| Compound | System | Method | Mean Z* of Ca [e] | Mean Z* of Zr [e] | Mean Z* of O [e] |
|---|---|---|---|---|---|
| polar orthorhombic (Pca21) ZrO2 with Ca on 3.12% of the cation sites and compensating vacancies on 1.56% of the O sites | (001) film at -3% biaxial strain, one quasi-random Zr31CaO63 cell | r2SCAN+rVV10 | 2.58 | 5.35 | -2.67 |